crystal, symmetry, case, theory, remark, result, measured
ordered Mg0.25Zn0.75Se, P-43m, "substitutional copper impurity at the zinc site, an ordered alloy", r2SCAN with HSE06 band edges, less sure for a partly filled d or f shell; the host's gap may be too narrow; this method missed its lab check, (0/+1) CTL above the VBM 0.32 eV; (0/+1) CTL below the CBM 2.32 eV; (−1/0) CTL above the VBM 0.99 eV; (−1/0) CTL below the CBM 1.65 eV, -
ordered Mg0.125Zn0.875Se, F-43m, "phosphorus in an interstitial position, an ordered alloy", G0W0@r2SCAN + r2SCAN relaxation energies, a lower state may be missing; the host's gap may be too narrow; not converged with the cell's size; not checked against measurements, (0/+1) CTL above the VBM 1.63 eV; (−1/0) CTL above the VBM 1.90 eV, -
alpha-quartz SiO2, P3221, "hydrogen in an interstitial position adjacent to a substitutional magnesium impurity at the silicon site, in its lowest form at each charge", DFT-r2SCAN, not checked against measurements, "(−1/0) CTL above the VBM 1.29 eV; pressure dependence of the (0/-1) level above E_V, d(E_T − E_V)/dP -31 meV/GPa; pressure coefficient of the (0/-1) transition level relative to the conduction band, as depth below the CBM 124 meV/GPa", -
monoclinic HfO2, -, "substitutional scandium impurity at the hafnium site adjacent to a substitutional niobium impurity at the hafnium site, in its lowest form at each charge", DFT-HSE06, not checked against measurements, "(0/+1) CTL above the VBM 0.38 eV; pressure dependence of the (+1/0) level above E_V, d(E_T − E_V)/dP -5 meV/GPa; pressure coefficient of the (+1/0) transition level relative to the conduction band, as depth below the CBM 5 meV/GPa", -
antimonselite (Sb2Se3), -, "substitutional gold impurity at the antimony site, on the 4c site with 6 Se neighbours at a mean 2.95 Å", r2SCAN+rVV10 with HSE06 band edges, "spin-orbit coupling matters here, and is left out; less sure for a partly filled d or f shell; a charge may not be stable", (0/+4) CTL above the VBM 0.15 eV; (0/+4) CTL below the CBM 1.26 eV; (−1/0) CTL above the VBM 0.65 eV; (−1/0) CTL below the CBM 0.76 eV; (−2/−1) CTL above the VBM 0.74 eV; (−2/−1) CTL below the CBM 0.67 eV, -
beta-SiC, -, "substitutional gallium impurity at the silicon site, net spin 1 μB at charge 0 and 0 μB at charge -1", DFT-HSE06, -, (−1/0) CTL above the VBM 0.29 eV; (−1/0) CTL below the CBM 1.94 eV, "SiC (3C, F-43m): defect level above the valence band 343 meV (for Ga, 4 K, acceptor, photoluminescence), defect level above the valence band 343 meV (single crystal, for Ga, acceptor, cubic site, photoluminescence)"
single aluminum atom adsorbed on a suspended SnO monolayer, -, -, dielectric-dependent range-separated hybrid r2SCAN, the defect holds the carrier little better than the perfect sheet does; the same atoms are lower as another defect; such values missed their lab check, (+1/+2) CTL above the VBM 0.82 eV; (+1/+2) CTL below the CBM 4.80 eV; charge-state transition energy E(+2/+1) on the absolute vacuum scale -6.23 eV, -
c-BN, -, substitutional gold impurity at the boron site, DFT-HSE06, "spin-orbit coupling matters here, and is left out; less sure for a partly filled d or f shell; the host's gap may be too narrow", (0/+1) CTL above the VBM 1.61 eV; (0/+1) CTL below the CBM 4.18 eV; (−1/0) CTL above the VBM 2.67 eV; (−1/0) CTL below the CBM 3.12 eV, -
zinc-blende ZnS, F-43m, substitutional rhenium impurity at the zinc site, r2SCAN with HSE06 band edges, "spin-orbit coupling matters here, and is left out; less sure for a partly filled d or f shell; the host's gap may be too narrow", (+1/+2) CTL above the VBM 0.79 eV; (+1/+2) CTL below the CBM 2.59 eV; (0/+1) CTL above the VBM 2.32 eV; (0/+1) CTL below the CBM 1.05 eV; (−1/0) CTL above the VBM 3.24 eV; (−1/0) CTL below the CBM 0.14 eV, -
excess Au atom in non-crystalline Si3N4, -, mean over cells' lowest sites, DD-PBE0 on r2SCAN geometries, not checked against measurements; a learned potential made the glass; the guest binds to a flaw of the glass in some cells, (−1/+1) CTL above the VBM 2.60 eV, -
beta-Si3N4, P63/m, "P on Si's site next to Ti on Si's site, in its lowest form at each charge", DD-r2SCAN, not checked against measurements, "(0/+1) CTL above the VBM 3.30 eV; pressure dependence of the (+1/0) level above E_V, d(E_T − E_V)/dP 15 meV/GPa; pressure coefficient of the (+1/0) transition level relative to the conduction band, as depth below the CBM -1 meV/GPa", -
ordered Mg0.5Zn0.5O, Pmc21, "substitutional antimony impurity at the magnesium site, an ordered alloy", G0W0@r2SCAN + r2SCAN relaxation energies, an unsure finite-size correction; the host's gap may be too narrow; not converged with the cell's size; not checked against measurements, (+1/+3) CTL above the VBM 2.09 eV, -